First-principles data

compound, symmetry, case, method, remark, result
added fluorine atom in amorphous W64B20N16, -, "averaged over cells, tunneling neglected", PBEsol + harmonic transition-state theory on rescaled r²SCAN geometries and vibrations, "not checked against measurements; a site's energy may be too low, if the glass itself settled; a most stable site has a host atom moved to another place, and a lower one may have been missed; one hop may have a higher saddle; a cell of the glass isn't fully settled; the settled glass's own saddles weren't calculated, which makes the barrier unsure; an unconverged hop may be higher; leaves out a cell with no converged saddle; for H in metallic glasses such barriers are mostly above the measured ones; a learned potential made the glass; may be off by several orders of magnitude", common logarithm of the diffusion coefficient D (m² s⁻¹) at 25 °C -62.8; common logarithm of the diffusion coefficient D (m² s⁻¹) at 100 °C -51.5; common logarithm of the diffusion coefficient D (m² s⁻¹) at 400 °C -31.7
orthorhombic TiSi2, Cmcm, "argon hopping between interstitial positions, via kick-out of Si by Ar, along the fastest diffusion direction, [001]", PBEsol + harmonic transition-state theory on rescaled r²SCAN geometries and vibrations, "not checked against measurements; the lowest interstitial has a host atom off its site, which may take a high barrier to reach; the small cell strains the interstitial, raising its energy; the small cell strains the saddle, raising its energy; the barrier within one plane is at rougher settings; one saddle of the network is mostly a move of host atoms, with an assumed prefactor; one hop wasn't confirmed by a DFT saddle, so a barrier may be higher; a lower path may have been missed; most of the impurity would be trapped at vacancies, so a measured diffusivity would be lower; reaching this path from the most stable site may cost more", log₁₀[D(100 °C)/(m² s⁻¹)] -20.0; log₁₀[D(400 °C)/(m² s⁻¹)] -14.1; log₁₀[D(800 °C)/(m² s⁻¹)] -11.4; apparent activation energy of the diffusion coefficient at 400 °C 0.97 eV; base-10 logarithm of the Arrhenius prefactor for diffusion in m²/s at 400 °C -6.9
Ni2Si, Pnma, "Br migration by the interstitial mechanism, at rest Br takes a site of Si and pushes that atom out, in the slowest direction, along [010]", RPBE + harmonic transition-state theory on rescaled r²SCAN geometries and vibrations, "not checked against measurements; the whole cell distorts with the interstitial, so it may depend much on the cell's size; the small cell strains the interstitial, raising its energy; the small cell strains the saddle, raising its energy; the whole cell distorts at a saddle, so it may depend much on the cell's size; one saddle of the network is mostly a move of host atoms, with an assumed prefactor; an unconverged hop may be higher; a lower path may have been missed; most of the impurity would be trapped at vacancies, so a measured diffusivity would be lower", log₁₀[D(100 °C)/(m² s⁻¹)] -18.0; log₁₀[D(400 °C)/(m² s⁻¹)] -13.3; log₁₀[D(800 °C)/(m² s⁻¹)] -11.2; apparent activation energy of the diffusion coefficient at 400 °C 0.78 eV; base-10 logarithm of the Arrhenius prefactor for diffusion in m²/s at 400 °C -7.4
cubic PtAl2, Fm-3m, "bromine hopping between interstitial positions, stable configuration: substitutional Br on the Pt sublattice plus the ejected Pt atom", RPBE + harmonic transition-state theory on rescaled r²SCAN geometries and vibrations, "not checked against measurements; the lowest interstitial has a host atom off its site, which may take a high barrier to reach; in the undisturbed crystal it would dissolve less, bind to vacancies much more strongly and perhaps move faster; one saddle of the network is mostly a move of host atoms, with an assumed prefactor; reaching this path from the most stable site may cost more", log₁₀[D(100 °C)/(m² s⁻¹)] -37.2; log₁₀[D(400 °C)/(m² s⁻¹)] -23.5; log₁₀[D(800 °C)/(m² s⁻¹)] -17.2; apparent activation energy of the diffusion coefficient at 400 °C 2.26 eV; base-10 logarithm of the Arrhenius prefactor for diffusion in m²/s at 400 °C -6.6